Simulation summary

VASP (PBE-D3) gives CAN-AlPO₄ (350 K, 2.5 bar) (10% SF₆, balance N₂, regeneration at 0.02 bar) a share released of 21.0 %.
Our DFT code (rVV10) predicts that CAN-type SiO2 at 480 K and 6 bar (10% SF6 in N2, emptied to 0.02 bar) has a share released of 41.0 %.